optB88-vdW predicts that Ga substituting for Al in VMoMnFeAl (space group R3m) (1 in 7) (remark: doubtful: it includes the strain energy of another functional's geometry) has a substitutional energy of 0.46 eV.
DFT-r2SCAN gives Pt_W in barium tungstate (space group C2/c, #15) (1 in 4) a substitutional energy of 11.07 eV.
DFT-HSE06 predicts that Na_As (6-fold site) in arsenic(III) selenide (space group C2/m, #12) (1 in 12) (remark: doubtful: it includes the strain energy of another functional's geometry) has a substitutional energy of -0.26 eV.
LAK gives Ga substituting for Sn in ZrSnS3Se (space group Imm2) (1 in 4) (remark: doubtful: it includes the strain energy of another functional's geometry) a substitutional energy of 0.23 eV.
MACE-MPA-0 (machine-learned potential) gives Pd_Pt in RhPt3Al4 (space group R3, #146) (1 in 12) a substitutional energy of 0.26 eV.
DFT-PBEsol predicts that In_Sc (next to 4 As and 2 S) in Sc4As3S (space group Cmmm, #65) (1 in 16) has a substitutional energy of 3.81 eV.
PET-OMat-S (machine-learned potential) predicts that I_S in PdBiS (space group P2_13, #198) (1 in 8) has a substitutional energy of 0.72 eV.
DFT-HSE06 predicts that Co substituting for Sc in Sc2C (space group P-3m1) (1 in 18) has a substitutional energy of 2.30 eV.
DFT-HSE06 predicts that Ga_Fe in MnFe2Ni2 (space group R-3m, #166) (1 in 14) (remark: doubtful: it includes the strain energy of another functional's geometry) has a substitutional energy of -0.63 eV.
DFT-HSE06 gives Ge_C (site 3 of 3) in Ti8C4O3 (space group C2/m, #12) (1 in 8) a substitutional energy of 4.38 eV.
PBEsol+D3(BJ) predicts that Al_Cd in Cs3CdBr5 (space group I4/mcm, #140) (1 in 4) (remark: doubtful: it includes the strain energy of another functional's geometry) has a substitutional energy of 1.01 eV.
N12 predicts that Ca substituting for Cu in chalcopyrite CuGaS2 (space group I-42d) (1 in 10) (remark: doubtful: it includes the strain energy of another functional's geometry) has a substitutional energy of -0.48 eV.
SevenNet-0+D3(BJ) (machine-learned potential) predicts that Zr substituting for Bi in Bi2Al4O9 (space group Pbam) (1 in 4) has a substitutional energy of -3.83 eV.
DFT-r2SCAN gives Ti_Ta (site 1 of 2) in Ta4Mo3 (space group R-3m, #166) (1 in 16) a substitutional energy of 0.23 eV.
DFT-PBEsol predicts that Zn substituting for Li in LiMnO2 (space group Fddd) (1 in 8) has a substitutional energy of 2.78 eV.
r2SCAN+rVV10 predicts that Cd_Al in B8 aluminum arsenide (1 in 24) has a substitutional energy of 1.19 eV.